Simulation summary

Ga3Pt2Mg4 (space group C2/m, no. 12) by MACE-MPA-0 (machine-learned potential) → lowest optical phonon frequency at Γ (imaginary shown as negative) 55.27 cm^-1
Cs3GeF7 (space group P4/mbm, no. 127), Sb incorporated on the Ge sublattice (Sb_Ge), substituted fraction x = 1/4 by PBEsol → total spin magnetic moment of the cell 1 μB, maximum site-projected spin moment 0.211 μB